First-principles data

product complex of the gas-phase ligand exchange Ir(cod)Cp + Al(CH3)3 → Ir(CH3)(cod) + Al(CH3)2Cp, singlet; cod: 1,5-cyclooctadiene; ωB97X-D3(BJ); Ir-C distance (bond that the reaction breaks): 2.29 Å; Ir-C Mayer bond order (bond that the reaction breaks): 0.85; Al-C distance (bond that the reaction breaks): 2.89 Å; Al-C Mayer bond order (bond that the reaction breaks): 0.09; Ir-C distance (bond that the reaction forms): 2.08 Å; Ir-C Mayer bond order (bond that the reaction forms): 1.02
product complex of the gas-phase silylation Ir(cod)Cp + SiH4 → Ir(SiH3)(cod) + CpH, singlet; cod: 1,5-cyclooctadiene; ωB97X-D3(BJ); Ir-C distance (bond that the reaction breaks): 2.16 Å; Ir-C Mayer bond order (bond that the reaction breaks): 2.23; H-Si distance (bond that the reaction breaks): 2.60 Å; H-Si Mayer bond order (bond that the reaction breaks): 0.00; Ir-Si distance (bond that the reaction forms): 2.39 Å; Ir-Si Mayer bond order (bond that the reaction forms): 0.83
transition state of the gas-phase ligand exchange Ir(CH2CHCHCH2)Cp + AlCl3 → Ir(CH2CHCHCH2)Cl + AlCpCl2, reaction step 1 of 2 on the singlet potential energy surface; ωB97X-D3(BJ); Ir-C distance (bond that the reaction breaks): 2.16 Å; Ir-C Mayer bond order (bond that the reaction breaks): 1.40; Al-Cl distance (bond that the reaction breaks): 2.15 Å; Al-Cl Mayer bond order (bond that the reaction breaks): 1.00; Ir-Cl distance (bond that the reaction forms): 2.91 Å; Ir-Cl Mayer bond order (bond that the reaction forms): 0.16
the gas-phase protolysis Ir(cod)Cp + N2H4 → Ir(NH2NH)(cod) + CpH, cod: 1,5-cyclooctadiene; ωB97X-D3(BJ); Ir-C distance (reacting bond in the first reactant): 2.19 Å; Ir-C Mayer bond order (reacting bond in the first reactant): 1.99; Hirshfeld charge on the Ir in the first reactant: 0.19 e; H-N distance (reacting bond in the second reactant): 1.02 Å; H-N Mayer bond order (reacting bond in the second reactant): 0.99